{"compound": "orthorhombic BaO₆SnSrTi", "space_group": "Pmmm", "method": "DFT-PBE", "remark": "doubtful: it includes the strain energy of another functional's geometry", "energy of mixing from Ba2TiSnO6 and Sr2TiSnO6 in the P4/mmm structure [meV/atom]": 2.334}